Computed values

Formula & Symmetry & System & Functional & Remark & Result \\
\hline
gallium nitride & - & boron–lithium defect pair ($\mathrm{B_{Ga}}$–$\mathrm{Li_{i}}$), charge +1, atom: Li with 5 N at 1.87 to 2.29 Å, 1 B at 2.11 Å and 5 Ga at 2.25 to 2.54 Å, part of the defect & HSE06 ΔSCF on r2SCAN geometries & such values missed their lab check, which had only other elements & Li 1s binding energy minus that of lithium substituting for gallium in charge state -2 3.78 eV \\
MgO & Fm-3m & Li on Mg's site next to a vacancy of O, charge -1, atom: Li with 5 O at 2.08 to 2.17 Å, part of the defect & r2SCAN ΔSCF & such values missed their lab check, which had only other elements & Li 1s binding energy minus that of lithium substituting for magnesium in charge state -1 -0.35 eV; initial-state component of the Li 1s XPS chemical shift, referenced to lithium substituting for magnesium in the -1 charge state 0.00 eV; final-state component of the Li 1s CLS (vs. Li_Mg with q = -1) -0.35 eV \\